First-principles data

Q: What does r2SCAN+rVV10 give for BiOF (space group Pnma)?
A: The magnetic moment is 0.00 μB/atom.

Q: What does r2SCAN give for LiMn3O4 (space group P-4m2)?
A: The magnetic moment is 0.00 μB/atom.

Task: estimate the r2SCAN+rVV10 result for As4TeSe5 (space group P-1).
Answer: magnetic moment 0.00 μB/atom

Q: What does r2SCAN give for Hf3SbN (space group Cmcm)?
A: The magnetic moment is 0.00 μB/atom.